DFT results

Compound & Case & Method & Remark & r(O-Si) [Å] & O(surface)-Ru(adsorbate) bond distance [Å] \\
\hline
amorphous SiO$_2$ with 4.1 OH groups/nm² & surface O atom (bonded to Si, and to Ru of the adsorbate; 0.5 Å below the adsorbate-free surface's top heavy atom; one of 2 alike) beside the adsorbed product of the step O-H* + O-Ru(C5H5)* → (O)2Ru* + CpH (earlier: RuCp2 binds at O-H and loses Cp as CpH), coverage 0.69 per nm² & r²SCAN+rVV10 & one small patch, and a learned potential made the glass; the surface is metastable, as it has a lower form; the product may have lower forms & 1.62 & 1.91 \\